First-principles data

Task: estimate the r²SCAN on HSE06 geometries result for the Hf–F complex (HfGe–FO) in α-quartz germanium dioxide (charge 0, spin 1/2, about C1 symmetry, nucleus: F with 1 Hf at 1.97 Å, part of the defect, 2.41 Å from the atom with the most spin) (remark: this charge is never the stable one; in a test radical the isotropic part was over 25% off the all-electron value).
Answer: ¹⁹F isotropic hyperfine interaction A_iso 475 MHz and anisotropic ¹⁹F hyperfine constant b (A∥ = a + 2b) 165 MHz

Q: What does PBEsol on HSE06 geometries give for the Nb–F complex (NbHf–FO) in m-hafnium oxide (charge -1, spin 1/2, on the O site with 3 Hf at a mean 2.08 Å, about C1 symmetry, nucleus: F with 2 Hf at 2.09 to 2.22 Å and 1 Nb at 2.24 Å, part of the defect, 2.24 Å from the atom with the most spin) (remark: this charge is never the stable one; in a test radical the isotropic part was over 25% off the all-electron value)?
A: The ¹⁹F isotropic hyperfine interaction A_iso is -18.3 MHz and the anisotropic ¹⁹F hyperfine constant b (A∥ = a + 2b) is -7.66 MHz.

Task: estimate the PBEsol on HSE06 geometries result for the vacancy–F complex (VO–FO) in hexagonal lanthanum oxide (charge -3, spin 1, on the O site with 6 La at a mean 2.73 Å and the O site with 4 La at a mean 2.39 Å, about C1 symmetry, nucleus: F with 6 La at 2.64 to 2.95 Å and 1 O at 2.98 Å, part of the defect, 2.91 Å from the atom with the most spin) (remark: the ground state is unsure; in a test radical the isotropic part was over 25% off the all-electron value).
Answer: ¹⁹F isotropic hyperfine interaction A_iso 22.7 MHz and anisotropic ¹⁹F hyperfine constant b (A∥ = a + 2b) 3.05 MHz

Q: What does HSE06 give for F on O's site next to Mg on Al's site in α-Al2O3 [R-3c] (charge -1, spin 1/2, about C1 symmetry, nucleus: F with 1 Al at 1.73 Å and 1 Mg at 1.94 Å, part of the defect, 2.62 Å from the atom with the most spin) (remark: this charge is never the stable one; in a test radical the isotropic part was over 25% off the all-electron value)?
A: The ¹⁹F isotropic hyperfine interaction A_iso is 1723 MHz and the anisotropic ¹⁹F hyperfine constant b (A∥ = a + 2b) is 140 MHz.